Simulation summary

BaNb4O5F in P4/mmm by Boltzmann equation in r2SCAN (remark: without scattering by electrons; metallic, and in good metals electrons carry most of the heat; the lattice part leaves out scattering by electrons, so may be too high) → max/min LTC anisotropy at 300 K (DFT-r2SCAN + BTE) 2.17, smallest eigenvalue of the κ_L tensor at 300 K (r2SCAN-BTE) 5.12 W m-1 K-1, orientationally averaged κ_lat at 300 K from r2SCAN 9.12 W m-1 K-1
LiMnTiO4 in #15 by r²SCAN → compression modulus 125 GPa
CsDyO2 in P63/mmc by a photodiode's simulation (drift-diffusion, with HSE06's gap and AMSET on r2SCAN's bands) → bandwidth (BW) as a photodiode 6.92 GHz, bandwidth-efficiency product (BEP) 6.92 GHz, saturation photocurrent density 1239.9 A/cm², quantum efficiency η at λ = 213 nm 100 %
YTh3 in Pm-3m by r2SCAN+rVV10 → width of the photon-energy range with indefinite permittivity 0.00 eV, chroma √(a*² + b*²) 4, L* 89, a* (redness/greenness) -4, yellowness (b*) -1, minimum plasma energy over polarizations 4.97 eV
InGeSe in #166 by Boltzmann equation in the hybrid HSE06+D3 → max-to-min anisotropy ratio of the phonon thermal conductivity at 300 K from HSE06 BTE calculations 6.04, wave-like tunneling fraction of κ_L at 300 K from the Boltzmann transport equation with HSE06 0.34 %, mean relative phonon linewidth at 300 K (BTE, HSE06) 0.55 %, lowest principal lattice thermal conductivity (LTC) at 300 K from an HSE06 phonon BTE calculation 2.76 W m-1 K-1, direction-averaged lattice thermal conductivity κ_lat at 300 K from the HSE06 phonon BTE 12.03 W m-1 K-1, HSE06 mean lattice thermal conductivity κ_lat at 300 K including boundary scattering in 20 nm grains 2.854 W m-1 K-1
Ba3GaO in #221 by r2SCAN+rVV10 → magnetic moment 0.1 Bohr magnetons per atom
LaMg2Bi2 in #164, (10-11) face by r²SCAN → surface energy γ 0.4 J/m2
Sr4Te3 in #221 by rev-vdW-DF2 → formation energy per atom -1.4 eV per atom
Fe7Ir in #229 by r²SCAN → volume per atom 12 Å³ per atom
Cu2Al2SeS3 in C2 by Boltzmann equation in the hybrid HSE06 → wave-like tunneling fraction of κ_L at 300 K from the Boltzmann transport equation with HSE06 2.10 %, max-to-min anisotropy ratio of the phonon thermal conductivity at 300 K from HSE06 BTE calculations 1.11, lowest principal lattice thermal conductivity (LTC) at 300 K from an HSE06 phonon BTE calculation 5.24 W m-1 K-1, mean phonon Γ/ω (HSE06, 300 K) 2.6 %, average lattice thermal conductivity at 300 K (HSE06) 5.55 W m-1 K-1
HfTaC2 in R-3m by r2SCAN, with independent particles → 193 nm k value of the film 2.05, n (film, λ = 193 nm) 2.24
YMgCo2Ni2 in #44 by r²SCAN → formation energy per atom -0.2 eV per atom
NaTl-type LiCd, temperature: 600 by PET-MAD, by classical dynamics at 300 K → linear thermal expansion coefficient at 300 K from molecular dynamics with a universal interatomic potential 31.2 ×10⁻⁶ K⁻¹
CuAu-ordered Ga2AsP by G0W0@r2SCAN (with r2SCAN's spin-orbit coupling added) → calculated lowest direct G₀W₀ quasiparticle gap including SOC 2.01 eV, calculated minimum direct gap minus fundamental gap from G0W0 with spin-orbit coupling 0.04 eV
GdCu6O8I in #225 by r2SCAN+U (remark: the magnetic order is undecided) → highest magnetic moment on any atom 6.85 μB, volume magnetization μ_0M 0.17 T, modulus of the electron spin polarization P(E_F) 100 %, energy of the lowest non-ferromagnetic order relative to the ferromagnetic state -2 meV per magnetic atom
RbSeO2F in #62 by PBE0 → magnetic moment 0.0 Bohr magnetons per atom
LaEuAlO4 in #107 by r²SCAN → magnetic moment 0.0 Bohr magnetons per atom
Cu2InAlO4 in #164 by PBEsol, with the gap widened to HSE06's → optical dielectric constant ε_∞ with the gap opened to match HSE06 4.7, static permittivity ε_s (HSE06-corrected band gap) 8.7
Y2HgO4 in #164, temperature: 300 by Boltzmann equation in r2SCAN → orientationally averaged κ_lat at 300 K from r2SCAN 6.64 W m-1 K-1, smallest eigenvalue of the κ_L tensor at 300 K (r2SCAN-BTE) 5.87 W m-1 K-1, max/min LTC anisotropy at 300 K (DFT-r2SCAN + BTE) 1.20, average frequency-normalised phonon linewidth at 300 K (Boltzmann transport, r2SCAN) 2.13 %, fraction of the phonon thermal conductivity carried by interband tunneling at 300 K (r2SCAN BTE) 2.40 %
LiGaTeS in I212121 by r2SCAN+rVV10 → compression modulus 39 GPa
Si2Te in #13 by HSE06+D3 → magnetic moment 0.0 Bohr magnetons per atom
Tb2Fe17C2 in #12 by r²SCAN (remark: 4f levels left out) → calculated band gap E_g 0.0 eV
BaCdBi2 in I4/mmm, (114) surface by r²SCAN → surface energy γ 0.5 J/m2
chalcopyrite ZnGeSb2 in I-42d by r²SCAN → formation energy per atom -0.1 eV per atom